[PET-OMat-S (machine-learned potential)] MnPbTiZn (space group Pmm2, no. 25): bulk modulus = 68 GPa
[PET-MAD-S 1.6 (machine-learned potential)] Li2BrCl (space group P4/mmm): bulk modulus = 32 GPa
[rigid-ion Morse (force field)] Ba3O12Sn4Sr (space group Im-3m, no. 229): bulk modulus = 154 GPa
[PET-OMat-S (machine-learned potential)] Y2SeTe2 (space group Amm2): bulk modulus = 44 GPa
[PBEsol] GaIn2SnTi12 (space group P-6m2, no. 187): bulk modulus = 123 GPa
[PET-OMat-S (machine-learned potential)] Co4NiPt2Cu5 (space group Pmm2): bulk modulus = 173 GPa
[MACE-MPA-0+D3(BJ) (machine-learned potential)] Ga3InSb4 (space group P-43m, no. 215): bulk modulus = 52 GPa
[PBEsol] L10 CuNi (space group P4/mmm, no. 123): bulk modulus = 200 GPa